{"formula": "low-density amorphous structure of InGaZnO4 at 5.53 grams per cubic centimetre", "case": "O atom (bonded to 2 In, 1 Ga and 2 Zn; to 1 In, 1 Ga and 2 Zn without the defect; 2.54 Å from the defect) at an O vacancy holding one H (charge +1; as H on metal; the missing O was bonded to 3 In and 1 Ga; nearest metals Ga at 1.9 Å, In at 2.3 Å, In at 2.4 Å, In at 2.5 Å and In at 3.0 Å)", "xc": "HSE06 on r²SCAN geometries", "remark": "such values missed their lab check; a learned potential made the glass", "¹⁷O NMR quadrupolar coupling parameter C_Q [MHz]": 0.91}